Computed values

Formula & Case & Functional & V 3d character of the excess-electron orbital in the relaxed anion [%] & O 2p character of the excess-electron orbital in the relaxed anion [%] & rms radius of the anion orbital holding the extra electron after geometry relaxation [Å] \\
\hline
gaseous VO(OiPr)2 & name: diisopropoxooxovanadium & ωB97M-V//ωB97X-D3(BJ) & 81 & 15 & 1.2 \\